Calculated properties

- gaseous SeO2Br, name: bromodioxoselenium: G0W0@ωB97X-D3(BJ)//ωB97X-D3(BJ) (remark: not checked against measurements) binding energy of occupied level 19, counted from the highest, with levels of like energy grouped 30.9 eV, binding energy of occupied level 20, counted from the highest, with levels of like energy grouped 32.8 eV
- gaseous Mo(C4H6)(CO)4, name: (butadiene)tetracarbonylmolybdenum: G0W0@ωB97X-D3(BJ)//ωB97X-D3(BJ) (remark: not checked against measurements) binding energy of occupied level 19, counted from the highest, with levels of like energy grouped 21.0 eV, binding energy of occupied level 20, counted from the highest, with levels of like energy grouped 23.5 eV, binding energy of occupied level 21, counted from the highest, with levels of like energy grouped 26.0 eV, binding energy of occupied level 22, counted from the highest, with levels of like energy grouped 34.3 eV
- gaseous SiF3(acac), name: (acetylacetonato)trifluorosilane: G0W0@ωB97X-D3(BJ)//ωB97X-D3(BJ) binding energy of occupied level 19, counted from the highest, with levels of like energy grouped 18.6 eV
- gaseous PtBr3, name: platinum tribromide: G0W0@ωB97X-D3(BJ)//ωB97X-D3(BJ) (remark: not checked against measurements) binding energy of occupied level 19, counted from the highest, with levels of like energy grouped 24.1 eV, binding energy of occupied level 20, counted from the highest, with levels of like energy grouped 24.6 eV
- gaseous MnOBr2, name: dibromooxomanganese: G0W0@ωB97X-D3(BJ)//ωB97X-D3(BJ) (remark: not checked against measurements) binding energy of occupied level 19, counted from the highest, with levels of like energy grouped 15.6 eV, binding energy of occupied level 20, counted from the highest, with levels of like energy grouped 24.3 eV, binding energy of occupied level 21, counted from the highest, with levels of like energy grouped 29.3 eV, binding energy of occupied level 22, counted from the highest, with levels of like energy grouped 30.0 eV
- gaseous NiCl2(thf), name: dichloro(tetrahydrofuran)nickel: G0W0@ωB97X-D3(BJ)//ωB97X-D3(BJ) (remark: not checked against measurements) binding energy of occupied level 19, counted from the highest, with levels of like energy grouped 13.6 eV, binding energy of occupied level 20, counted from the highest, with levels of like energy grouped 13.6 eV, binding energy of occupied level 21, counted from the highest, with levels of like energy grouped 14.1 eV, binding energy of occupied level 22, counted from the highest, with levels of like energy grouped 14.2 eV, binding energy of occupied level 23, counted from the highest, with levels of like energy grouped 14.5 eV, binding energy of occupied level 24, counted from the highest, with levels of like energy grouped 15.2 eV
- gaseous Co(CO)(NO)(PH3), name: carbonyl(nitrosyl)(phosphine)cobalt: G0W0@ωB97X-D3(BJ)//ωB97X-D3(BJ) (remark: not checked against measurements; spin-contaminated) binding energy of occupied level 19, counted from the highest, with levels of like energy grouped 15.7 eV, binding energy of occupied level 20, counted from the highest, with levels of like energy grouped 15.8 eV, binding energy of occupied level 21, counted from the highest, with levels of like energy grouped 16.5 eV, binding energy of occupied level 22, counted from the highest, with levels of like energy grouped 18.9 eV, binding energy of occupied level 23, counted from the highest, with levels of like energy grouped 19.9 eV, binding energy of occupied level 24, counted from the highest, with levels of like energy grouped 21.7 eV
- gaseous n-C3F7, name: heptafluoropropyl radical: G0W0@ωB97X-D3(BJ)//ωB97X-D3(BJ) (remark: not checked against measurements) binding energy of occupied level 19, counted from the highest, with levels of like energy grouped 39.2 eV, binding energy of occupied level 21, counted from the highest, with levels of like energy grouped 40.8 eV
- gaseous Rh(acac)(C4H6), name: (acetylacetonato)(butadiene)rhodium: G0W0@ωB97X-D3(BJ)//ωB97X-D3(BJ) (remark: not checked against measurements) binding energy of occupied level 19, counted from the highest, with levels of like energy grouped 16.2 eV, binding energy of occupied level 20, counted from the highest, with levels of like energy grouped 17.0 eV, binding energy of occupied level 21, counted from the highest, with levels of like energy grouped 17.3 eV, binding energy of occupied level 22, counted from the highest, with levels of like energy grouped 17.9 eV, binding energy of occupied level 23, counted from the highest, with levels of like energy grouped 19.0 eV, binding energy of occupied level 24, counted from the highest, with levels of like energy grouped 20.7 eV
- gaseous Co(CO)(NO)(py), name: carbonyl(nitrosyl)(pyridine)cobalt: G0W0@ωB97X-D3(BJ)//ωB97X-D3(BJ) (remark: not checked against measurements; spin-contaminated) binding energy of occupied level 19, counted from the highest, with levels of like energy grouped 14.5 eV, binding energy of occupied level 20, counted from the highest, with levels of like energy grouped 14.5 eV, binding energy of occupied level 21, counted from the highest, with levels of like energy grouped 14.8 eV, binding energy of occupied level 22, counted from the highest, with levels of like energy grouped 15.0 eV, binding energy of occupied level 23, counted from the highest, with levels of like energy grouped 15.0 eV, binding energy of occupied level 24, counted from the highest, with levels of like energy grouped 15.1 eV
- gaseous GaMe(dmae), name: (2-dimethylaminoethoxo)(methyl)gallium: G0W0@ωB97X-D3(BJ)//ωB97X-D3(BJ) (remark: not checked against measurements) binding energy of occupied level 19, counted from the highest, with levels of like energy grouped 16.5 eV, binding energy of occupied level 20, counted from the highest, with levels of like energy grouped 17.2 eV, binding energy of occupied level 21, counted from the highest, with levels of like energy grouped 19.5 eV, binding energy of occupied level 22, counted from the highest, with levels of like energy grouped 21.4 eV, binding energy of occupied level 23, counted from the highest, with levels of like energy grouped 21.4 eV, binding energy of occupied level 24, counted from the highest, with levels of like energy grouped 23.8 eV
- gaseous SiMe3(OPh), name: trimethyl(phenoxy)silane: G0W0@ωB97X-D3(BJ)//ωB97X-D3(BJ) (remark: not checked against measurements) binding energy of occupied level 19, counted from the highest, with levels of like energy grouped 22.2 eV, binding energy of occupied level 20, counted from the highest, with levels of like energy grouped 22.9 eV, binding energy of occupied level 21, counted from the highest, with levels of like energy grouped 23.4 eV, binding energy of occupied level 22, counted from the highest, with levels of like energy grouped 26.2 eV, binding energy of occupied level 23, counted from the highest, with levels of like energy grouped 31.7 eV
- gaseous HfPh(OMe)3, name: trimethoxo(phenyl)hafnium: G0W0@ωB97X-D3(BJ)//ωB97X-D3(BJ) (remark: not checked against measurements) binding energy of occupied level 19, counted from the highest, with levels of like energy grouped 25.7 eV, binding energy of occupied level 20, counted from the highest, with levels of like energy grouped 30.1 eV
- gaseous YCl2(OiPr), name: dichloro(isopropoxo)yttrium: G0W0@ωB97X-D3(BJ)//ωB97X-D3(BJ) (remark: not checked against measurements) binding energy of occupied level 19, counted from the highest, with levels of like energy grouped 33.8 eV
- gaseous MoO2H(iPr-amd), name: (N,N'-diisopropylacetamidinato)hydridodioxomolybdenum: G0W0@ωB97X-D3(BJ)//ωB97X-D3(BJ) (remark: not checked against measurements) binding energy of occupied level 19, counted from the highest, with levels of like energy grouped 15.9 eV, binding energy of occupied level 20, counted from the highest, with levels of like energy grouped 16.9 eV, binding energy of occupied level 21, counted from the highest, with levels of like energy grouped 17.4 eV, binding energy of occupied level 22, counted from the highest, with levels of like energy grouped 18.1 eV, binding energy of occupied level 23, counted from the highest, with levels of like energy grouped 19.3 eV, binding energy of occupied level 24, counted from the highest, with levels of like energy grouped 20.7 eV
- gaseous Si(NMe2)2(OH), name: bis(dimethylamido)(hydroxo)silicon: G0W0@ωB97X-D3(BJ)//ωB97X-D3(BJ) (remark: not checked against measurements) binding energy of occupied level 19, counted from the highest, with levels of like energy grouped 20.9 eV, binding energy of occupied level 20, counted from the highest, with levels of like energy grouped 22.9 eV, binding energy of occupied level 21, counted from the highest, with levels of like energy grouped 27.6 eV, binding energy of occupied level 22, counted from the highest, with levels of like energy grouped 30.9 eV
- gaseous RuCp(CO), name: carbonyl(cyclopentadienyl)ruthenium: G0W0@ωB97X-D3(BJ)//ωB97X-D3(BJ) (remark: not checked against measurements) binding energy of occupied level 19, counted from the highest, with levels of like energy grouped 33.4 eV